| crystal | case | theory | remark | result |
|---|---|---|---|---|
| Cl-terminated monoclinic HfO2(-111) (2.3 terminal and 6.9 bridging Cl nm⁻²) | (cyclopentadienyl)tris(dimethylamido)hafnium adsorbed, surface cell area 1.31 nm², p = 10 Pa | transition-state theory on rev-vdW-DF2//r2SCAN+rVV10 | not checked against measurements; includes the strain of a crowded layer | base-10 logarithm of the equilibrium fractional coverage of the intact adsorbate at 250 °C, without reactions -9.6 |
| W(110) (clean surface) | (cyclopentadienyl)tris(dimethylamido)zirconium adsorbed on a full inhibitor layer of (dimethylamino)trimethylsilane (bound by SiMe3(NMe2) → SiC5H14N* + ½ H2; 2.0 per nm²), less one molecule per cell,, surface cell area 1.48 nm², p = 10 Pa | transition-state theory on rev-vdW-DF2//r2SCAN+rVV10 | not checked against measurements; with estimated vibrations | base-10 logarithm of the equilibrium fractional coverage of the intact adsorbate at 250 °C, without reactions -2.1 |
| OH-terminated amorphous SiO2 (4.1 OH nm⁻²) | MoCl5 adsorbed on a full inhibitor layer of benzoic acid (bound by PhCOOH + OH* → C7H5O2* + H2O; 3.4 per nm²), surface cell area 1.45 nm², p = 10 Pa | transition-state theory on r2SCAN+rVV10 | not checked against measurements; one patch of a glass that a learned potential made; the slab has a lower form; with estimated vibrations | base-10 logarithm of the equilibrium fractional coverage of the intact adsorbate at 400 °C, without reactions -8.2 |
| bare TiN(100) surface | bis(ethylcyclopentadienyl)ruthenium adsorbed on a full inhibitor layer of ethanethiol (bound by EtSH → C2H5S* + ½ H2; 5.0 per nm²), surface cell area 1.78 nm², p = 10 Pa | transition-state theory on rev-vdW-DF2//r2SCAN+rVV10 | not checked against measurements; with estimated vibrations | base-10 logarithm of the equilibrium fractional coverage of the intact adsorbate at 250 °C, without reactions -10.0 |